Simulation summary

## non-crystalline InGaZnO4, O atom (bonded to 1 In, 1 Ga and 1 Zn; 2.93 Å from the defect) at interstitial H (charge -1; as a hydroxyl; nearest metals Zn at 2.6 Å, Zn at 2.7 Å, In at 2.7 Å, Ga at 3.1 Å and Ga at 3.3 Å)
r²SCAN results
remark: not checked against measurements; a learned potential made the glass; metals trap two of the electrons, and in HSE06 such forms are almost never as stable as charge +1; includes a lasting rearrangement of the glass; without the cell's charged background, about 0.2 eV higher per unit of positive charge; with the core hole its sign may differ
initial-state O 1s core-level binding energy shift relative to the O average in the defect-free film: -0.08 eV
O 1s BE shift (initial state only, same atom, defective minus pristine): -0.01 eV